Simulation summary

Formula & Case & Method & Remark & C_Q (e²qQ/h) of ⁷¹Ga [MHz] & Quadrupolar asymmetry parameter η_Q \\
\hline
amorphous Ga-Zn-O with Ga:Zn = 2:1 & Ga atom (bonded to 4 O; 3.80 Å from the defect) at an O vacancy (charge +2; the missing O was bonded to 2 Ga and 1 Zn; nearest metals Ga at 2.3 Å, Ga at 2.5 Å, Ga at 2.6 Å, Zn at 3.1 Å and Ga at 3.4 Å) & DFT-r2SCAN & such values missed their lab check; a learned potential made the glass & -15.9 & 0.87 \\